Calculated properties

* HfMoCSi in R3m: DFT (r2SCAN) density 9.179 g/cm³, mean distance to the nearest neighbour 2.292 Å, lattice constant a 3.233 Å, lattice constant c 18.86 Å, mean distance from the Hf site to its 3 nearest neighbours 2.237 Å